Calculated properties

## OH-terminated α-cristobalite SiO<sub>2</sub>(101), 4.9 single SiOH/nm², reaction O-Fe(C5H5)* + H2O + H2O → O-Fe(OH)* + CpH + H2O (co-reactant's ligand exchange; following O-H* + FeCp2 → O-Fe(C5H5)* + CpH; the grafted Fe is bonded to one O and one OH of the surface), 1.63 nm² cell
r2SCAN+rVV10 results
length of the longest of 5 scissile Fe–C bonds in the TS geometry: 2.87 Å
lower bound on the TS imaginary frequency: 886 cm^-1